Computed values

According to hybrid DFT (HSE06), interstitial Co in wurtzite GaN (P63mc) (charge +2, spin 3/2, about C3v symmetry, nucleus: Ga with 4 N at 1.94 to 1.98 Å, 3.82 Å from the atom with the most spin, mean of 3 alike) (remark: the isotropic part lacks core polarization) has an isotropic hf interaction constant a of ⁶⁹Ga of -0.87 MHz and an anisotropic part (A∥ − a_iso)/2 of the ⁶⁹Ga hyperfine interaction of 0.42 MHz.

According to DD-PBE0 on HSE06 geometries, an In-site vacancy in InGaZnO4 (IGZO) (P2/m) (Ga and Zn ordered in rows, charge -1, spin 1, on the In site with 6 O at a mean 2.19 Å, about C2h symmetry, nucleus: Ga with 5 O at 1.87 to 2.17 Å, 3.7 Å from the atom with the most spin, mean of 4 alike) (remark: this charge is never the stable one; the isotropic part lacks core polarization) has an isotropic hf interaction constant a of ⁶⁹Ga of -1.45 MHz and an anisotropic part (A∥ − a_iso)/2 of the ⁶⁹Ga hyperfine interaction of 0.20 MHz.

According to r2SCAN on HSE06 geometries, As incorporated on the O sublattice in β-gallium(III) oxide (C2/m) (charge 0, spin 1/2, on the O site with 3 Ga at a mean 1.91 Å, about Cs symmetry, nucleus: Ga with 5 O at 1.94 to 2.17 Å and 1 As at 2.34 Å, 2.34 Å from the atom with the most spin, mean of 2 alike) (remark: this charge is never the stable one; the isotropic part lacks core polarization; in a test radical the isotropic part was over 25% off the all-electron value) has an isotropic hf interaction constant a of ⁶⁹Ga of 79.6 MHz and an anisotropic part (A∥ − a_iso)/2 of the ⁶⁹Ga hyperfine interaction of 7.15 MHz.